Calculated properties

crystal & case & functional & remark & result \\
\hline
model SiOCH: methylated a-SiO₂, 2.8 Si-CH₃ nm⁻², 1.4 OH nm⁻² & reaction MoOF4 → MoOF3* + F* (opening one of the surface's Si-O bonds), 1.45 nm² slab cell, gas phase at 10 Pa & transition-state theory on r2SCAN+rVV10 & this method missed its lab check on sticking probabilities; a higher saddle may lie on the way; one patch of a glass that a learned potential made; the product can fall back, so it assumes a further step that takes 1 s; the slab may have a lower form; with estimated vibrations & log10(r_net / s⁻¹) per site at 150 °C, competing reactions neglected -12.1; log10(r_net / s⁻¹) per site at 250 °C, competing reactions neglected -12.5; log10(r_net / s⁻¹) per site at 350 °C, competing reactions neglected -12.7; log10(r_net / s⁻¹) per site at 450 °C, competing reactions neglected -12.8 \\
amorphous Si3N4 with 4.3 NH2 and 4.3 NH per nm² & reaction N-H* + MoCl5 → N-MoCl4* + HCl at a full inhibitor layer of 1,2,4-triazole (bound by triazole + NH2* → C2H2N3* + NH3; 3.4 per nm²), less one molecule per cell,, 1.16 nm² cell, gas at 10 Pa & transition-state theory on rev-vdW-DF2//r2SCAN+rVV10 & not checked against measurements; an unconfirmed saddle; its edge-sharing tetrahedra may be unusually reactive; one patch of a glass that a learned potential made; the slab has a lower form; with estimated vibrations & log10(r_net / s⁻¹) per site at 250 °C, competing reactions neglected -2.0; log10(r_net / s⁻¹) per site at 400 °C, competing reactions neglected -1.6; log10(r_net / s⁻¹) per site at 550 °C, competing reactions neglected -1.5 \\
bare Ru(0001) & reaction HfCl4 → HfCl3* + Cl* at a full inhibitor layer of 1,2,4-triazole (bound by triazole → C2H3N3*; 3.8 per nm²), less one molecule per cell,, 1.57 nm² cell, gas at 10 Pa & transition-state theory on r2SCAN+rVV10 & not checked against measurements; an unconfirmed saddle; the inhibitors move aside, over an unknown barrier; with estimated vibrations & log10(r_net / s⁻¹) per site at 150 °C, competing reactions neglected 4.1; log10(r_net / s⁻¹) per site at 250 °C, competing reactions neglected 3.9; log10(r_net / s⁻¹) per site at 350 °C, competing reactions neglected 3.6 \\
amorphous HfO2 with 6.7 OH per nm² & reaction SiMe2(nBu)(NMe2) → SiMe2(nBu)* + NMe2* (SiMe2(nBu)(NMe2) = butyl(dimethylamino)dimethylsilane), 1.19 nm² cell, gas at 10 Pa & transition-state theory on rev-vdW-DF2//r2SCAN+rVV10 & this method missed its lab check on sticking probabilities; a lower path may exist; crowded by its periodic images; one patch of a glass that a learned potential made; the product can fall back, so it assumes a further step that takes 1 s; with estimated vibrations & log10(r_net / s⁻¹) per site at 150 °C, competing reactions neglected -24.4; log10(r_net / s⁻¹) per site at 250 °C, competing reactions neglected -23.1; log10(r_net / s⁻¹) per site at 350 °C, competing reactions neglected -22.2; log10(r_net / s⁻¹) per site at 450 °C, competing reactions neglected -21.5 \\